DFT results

- hydroxylated α-cristobalite SiO2(101) (single silanols, 4.9 OH/nm²), surface O atom (bonded to H and Si, and to Zr of the adsorbate; 0.1 Å above the adsorbate-free surface's top heavy atom) beside the adsorbed product of the step O-H* + Zr(NMe2)4 → O-Zr(NMe2)3* + HNMe2, coverage 0.61 per nm²: PBEsol ΔSCF on r2SCAN+rVV10 geometries (remark: its lab check passed, but had no case like this; the product may have lower forms) O 1s core-electron binding energy (CEBE) from the adsorbate-free substrate's vacuum level on a scale anchored to one measured line 538.84 eV, O 1s core-level shift with respect to the substrate line 0.90 eV
- a-HfO2 functionalized with OH at 6.7 groups/nm², surface O atom (bonded to Hf, and to Hf of the adsorbate; level with the adsorbate-free surface's top heavy atom) beside the adsorbed product of the step O-H* + Hf(NMe2)4 → O-Hf(NMe2)3* + HNMe2, coverage 0.84 per nm²: HSE06 ΔSCF on r2SCAN+rVV10 geometries (remark: its lab check passed, but had no case like this; one small patch, and a learned potential made the glass; the product may have lower forms) O 1s core-electron binding energy (CEBE) from the adsorbate-free substrate's vacuum level on a scale anchored to one measured line 534.45 eV, O 1s core-level shift with respect to the substrate line 0.10 eV